Simulation summary

Calculations on a surface Zr atom (bonded to 6 O, and to O of the adsorbate; 1.4 Å below the adsorbate-free surface's top heavy atom; one of 2 alike) beside reacted EtCOOH (split into C3H5O2 (on Zr) and H (on O)) on bare monoclinic ZrO2(-111) (coverage 0.75 per nm²) with PBEsol ΔSCF on r2SCAN+rVV10 geometries (remark: its lab check passed, but had no case like this; other products may be lower; less sure for a transition metal in a compound) yield a Zr 3d5/2 CLS relative to the substrate component of -0.04 eV.